With DFT-r2SCAN, we obtain for Ti in P6$_3$/mmc, #194 (sheared along [$\bar{1}$2$\bar{1}$0] on (10$\bar{1}$0), cell otherwise free to relax) (remark: in r2SCAN the structure is unstable, or nearly so, even before it's strained) a min. Ti-Ti distance at max. stress (neighbors defined at zero strain) of 2.83 Å and a largest separation of initially neighboring titanium atoms at the highest stress reached of 3.12 Å.